Task: estimate the RPBE result for a substitutional Re atom (Re_Nb) in columbium (Nb) (remark: the same calculation in PBEsol missed its lab check).
Answer: V_rel -4.5 Å³, slope of the defect formation energy versus biaxial strain in the (110) plane (tensile positive) 24 meV/% and slope of defect formation energy vs. axial tensile strain, uniaxial stress in the [100] direction 14 meV/%

Task: estimate the LAK on r2SCAN geometries result for a Ga atom (bonded to 4 O; 3.68 Å from the defect) at an O vacancy holding two H (charge 0; as two H on metals; the missing O was bonded to 3 In and 1 Ga; nearest metals In at 2.1 Å, Ga at 2.2 Å, In at 2.3 Å, In at 2.4 Å and In at 3.3 Å) in In-Ga-O in the amorphous phase (In:Ga at. ratio 3:1) (remark: such values missed their lab check; a learned potential made the glass).
Answer: nuclear quadrupole coupling constant C_Q of ⁷¹Ga -15.3 MHz

Task: estimate the r2SCAN molecular dynamics result for the recoil ejection of Cl from the surface of HCl-modified H-Si(110) (originally one H on each top Si, 1.6 HCl/nm² added) (single trajectory, topmost Cl bonded to 1 surface Si atom and given 4.276 eV of kinetic energy along the outward normal, 1.25 nm² supercell, T = 0 K).
Answer: ΔE_pot(t = 221.21 fs) 3.12 eV

Task: estimate the detailed balance with unit sticking on optB88-vdW//rev-vdW-DF2 result for the CH3F adsorbate on the Al/Ru-terminated RuAl(110) facet (remark: the same calculation in rev-vdW-DF2 missed its lab check on binding energies).
Answer: log10(k_des/s⁻¹) at 200 °C 11.7, log10(k_des/s⁻¹) at 300 °C 12.0 and log10(k_des/s⁻¹) at 400 °C 12.3

Q: What does r2SCAN+rVV10 give for the reaction Si-Si + CH3OH → Si-OCH3 + H-Si of one molecule with one Si-Si bond in amorphous hydrogenated silicon carbide (a-SiC:H) containing 42 at.% hydrogen (Si40C44H60 model) (reaction at one typical bond 2.38 Å long, with 3 C and 1 Si around the attacked silicon and 3 C and 1 Si around the outgoing one, whose remaining bonds lie 97°, 109° and 115° from the reacting bond) (remark: not checked against measurements; the glass is a bond-switching model)?
A: The energy of the pre-reaction complex relative to the gas-phase molecule and the bare glass is -0.66 eV.

Q: What does r2SCAN give for brittle cleavage along a (111) sheet of W solutes occupying Ir lattice sites in iridium (Ir) (Fm-3m, No. 225) (Γ_W = 3.91 nm⁻² (1 per 4 primitive 2D cells), cell charge q = 0, cleaved between atomic planes spaced by 2.22 Å) (remark: this method missed its lab check)?
A: The segregation energy per W atom from the bulk to the relaxed fracture surface (negative for an embrittler) is 0.45 eV and the relative change in relaxed work of separation with respect to the pure crystal is 5.6 %.

Q: What does ωB97M-V//ωB97X-D3(BJ) give for the reactant complex of the gas-phase ligand exchange Ir(EtCp)(CO)2 + Al(CH3)3 → Ir(CH3)(CO)2 + Al(EtCp)(CH3)2 (singlet spin state) (remark: not checked against measurements)?
A: The H_rel (298 K, separated reactants as zero) is -70.5 kJ mol⁻¹.

Q: What does RPBE//rev-vdW-DF2 give for Si2H6* → SiH3SiH2* + H* on Cl-precovered, Si-terminated Mo3Si(110) (8.9 Cl/nm²) (simulation cell of 1.35 nm² in the surface plane) (remark: not checked against measurements; an adsorbed state may be short-lived; the layer rearranges into a higher form than its reference, and a lower one may exist)?
A: The reaction energy E_rxn, non-interacting separate adsorbates is 1.57 eV.

Q: What does HSE06 give for Mg substituting for Si next to a Si-on-C antisite defect (Mg_Si–Si_C) in 4H-carborundum (P6_3mc, No. 186) (4H polytype, charge +1, spin 1/2, on the hexagonal site of Si and the quasi-cubic site of C, about Cs symmetry, nucleus: Si with 3 C at 1.86 to 1.89 Å and 1 Si at 2.47 Å, 2.47 Å from the atom with the most spin, mean of 2 alike) (remark: this charge is never the stable one; the isotropic part lacks core polarization)?
A: The isotropic hyperfine constant a(²⁹Si) is -106 MHz and the b(²⁹Si) (A∥ = a + 2b) is -23.5 MHz.

Task: estimate the r2SCAN result for a Ga atom (bonded to 4 O at 1.82 to 1.88 Å) in amorphous Ga-Zn oxide (Ga:Zn = 2:1) (defect-free, quenched sample 7) (remark: such values missed their lab check; a learned potential made the glass).
Answer: nuclear quadrupole coupling constant C_Q of ⁷¹Ga 13.5 MHz and EFG tensor asymmetry 0.66

Task: estimate the G0W0@ωB97X-D3(BJ)//ωB97X-D3(BJ) result for gaseous CF2ICF2I (name: tetrafluoro-1,2-diiodoethane) (remark: not checked against measurements).
Answer: binding energy of occupied level 19 counted down from the HOMO, degenerate levels counted once 38.6 eV and binding energy of occupied level 20 counted down from the HOMO, degenerate levels counted once 40.4 eV

Task: estimate the r2SCAN+rVV10 result for a neutral P atom on N's site in clean InN(0001) surface with indium adatoms in a (2×2) arrangement (1.30 nm² slab cell) (remark: includes a rearrangement of the surface).
Answer: Bader atomic charge of P in the fourth atomic layer from the surface -1.15 e

Task: estimate the HSE06 ΔSCF result for a Ga atom (bonded to 3 N at 1.87 to 1.88 Å; 0.0 Å from the defect's centre; 1.2 Å into the GaN from the interface at the Ga face (0001) of GaN) at a Ga dangling bond (backed by three N) (charge +1; 1.2 Å into the GaN from the interface at the Ga face (0001) of GaN) in a stack of HfO2 layer on the (0001) surface of GaN (remark: atoms' shifts narrowly missed their lab check; one small model of the interface).
Answer: Ga 2p CLS vs. the mean BE in the defect-free GaN interior 1.38 eV

Task: estimate the r2SCAN+rVV10 with HSE06 band edges result for Be substituting for Al (Be_Al) in ordered AlSb0.5As0.5 (P-4m2, No. 115) (ordered alloy, at the chemical-potential limit that minimizes the defect formation energy, μ_Be = 0 eV and μ_Al = -0.48 eV referenced to the elements) (remark: not checked against measurements).
Answer: defect formation energy ΔHD,q (q = 0, EF = EV) 0.96 eV, defect formation energy ΔHD,q (q = -1, EF = EV) 1.07 eV and ΔHf (EF = E_VBM + Eg/2) 0.41 eV

Q: What does r2SCAN on r2SCAN+rVV10 geometries give for a surface O atom (bonded to H and 2 Al; donating an H bond to O; 2.5 Å below the adsorbate-free surface's top heavy atom) beside intact adsorbed octafluorocyclobutane on amorphous Al2O3 with a surface OH density of 7.2 nm⁻² (adsorbed at a surface density of 0.90 × 10¹⁴ per cm²) (remark: one small patch, and a learned potential made the glass; the surface is metastable, as it has a lower form; a bond of the surface opens)?
A: The Bader effective charge of oxygen in the ground state is -1.57 e and the final-state partial charge on O from Bader analysis, including the charge of the core hole is -0.91 e.

Task: estimate the r2SCAN on HSE06 geometries result for Si substituting for Y next to interstitial H (Si_Y–H_i) in cubic yttrium sesquioxide (Ia-3, No. 206) (charge +1, spin 1/2, on the Y site with 6 O at a mean 2.28 Å, about C1 symmetry, nucleus: O with 1 Si at 1.67 Å and 3 Y at 2.36 to 2.54 Å, 1.67 Å from the atom with the most spin) (remark: this charge is never the stable one).
Answer: e²qQ/h for ¹⁷O -2.91 MHz and spin density integrated over the atom's Voronoi cell 0.065 electrons